DFT results

We ran r2SCAN on Mn3Sb2 (space group R-3m) and found that its avg. Bader vol. (Mn) is 13.5 Å3 and its avg. Bader vol. (Sb) is 28.5 Å3.
When CaI2·2H2O (space group C2/m) is calculated with r2SCAN+rVV10 shifted to the HSE06 gap, the refractive index extrapolated to infinite wavelength is 1.76, the optical permittivity ε_opt is 3.10, the refractive index at a wavelength of 589 nm is 1.80, the birefringence Δn at long wavelengths is 0.117, the birefringence at 589 nm is 0.130 and the Vd is 28.
We ran r2SCAN+rVV10 on C16H12FIO3S (space group P-1) and found that its avg. Bader vol. (C) is 10.3 Å3, its avg. Bader vol. (H) is 6.5 Å3, its avg. Bader vol. (O) is 16.6 Å3, its avg. Bader vol. (S) is 6.8 Å3, its avg. Bader vol. (I) is 46.6 Å3 and its avg. Bader vol. (F) is 16.9 Å3.
We ran r2SCAN+rVV10 on La4RhPtTe2 (space group P2/m) and found that its modulus of rigidity is 24.4 GPa, its tensile modulus is 65.1 GPa, its Poisson's ratio is 0.33, its density is 7.59 g cm⁻³, its incompressibility K is 64.6 GPa and its universal anisotropy index A^U is 0.35.
When YCl3 (space group P-31c) is calculated with r2SCAN+rVV10, the electron band mass is 2.60 m_e.
We ran r2SCAN on Ni4GaGe (space group Pmc21) and found that its 3d orbital population per Ni atom (occupied states) is 8.9, its barycentre of the filled part of the Ni 3d band referenced to the Fermi energy is -1.99 eV, its 4s orbital population per Ga atom (occupied states) is 1.2, its barycentre of the filled part of the Ga 4s band referenced to the Fermi energy is -7.61 eV, its 4p orbital population per Ga atom (occupied states) is 2.5 and its barycentre of the filled part of the Ga 4p band referenced to the Fermi energy is -4.22 eV.
We ran r2SCAN on YbNiGa (space group Pnma) and found that its average Yb Bader charge is 1.32 e, its average Ni Bader charge is -0.91 e and its average Ga Bader charge is -0.41 e.
When AgTe2F9 (space group P-1) is calculated with r2SCAN, the modulus of rigidity is 11.4 GPa, the tensile modulus is 30.2 GPa, the Poisson's ratio is 0.32, the density is 4.94 g cm⁻³, the incompressibility K is 26.7 GPa and the universal anisotropy index A^U is 0.67.